Computed values

V2MnSbO8 (Cmmm); r²SCAN+U; atomic volume: 10.3 Å³ per atom
SrLaO2I (Cmcm); r²SCAN+rVV10; E(VB) − E(VB−1): 0.00 eV
NdPm2SmN4 (P2/m); r2SCAN; E_f: -1.67 eV atom⁻¹
Pd2LaSrP2 (P63/mmc); r2SCAN; mean imaginary part of the interband dielectric function from 800 to 2500 nm: 11